Ca on Ga's site next to a vacancy of Ga in beta-Ga2O3 (space group C2/m) (on the Ga site with 4 O neighbours at a mean 1.84 Å and the Ga site with 6 O neighbours at a mean 2.00 Å, net spin 1 μB at charge +1 and 2 μB at charge 0) was studied in DFT-HSE06 (remark: the same atoms are lower as another defect; the spin is unsure; may be a broken-symmetry spin state; the host also self-traps holes; such energies were too low in their lab check), where its vertical photoionization energy (hole release from charge +1) equals 2.37 eV.

Within PBEsol on r2SCAN+rVV10 geometries, a free-standing (101) slab of tetragonal (P42/nmc) ZrO$_{2}$ with 6 cation layers (indexed on a 3.6 × 3.6 × 5.2 Å cell, with 2 H2O taken up on each face, doped with 1 Al for Zr and 1 interstitial H per 45 Å² cell, dopants in the middle layers) (remark: not checked against measurements; the doped film is only metastable) is found to have a solution energy (taking up corundum and H2O and giving off monoclinic ZrO2) of 1.088 eV per Al.